Calculated properties

Within PBEsol, orthorhombic Ba1 Bi4 Sr1 Zn4 (Pmmn) (2/2 superlattice) is found to have a ΔE_f of -0.35 eV/atom. trigonal C2 Ga1 In1 V4 (P-3m1) (2/2 superlattice) was studied in r²SCAN, where its ΔE_f equals -0.53 eV/atom.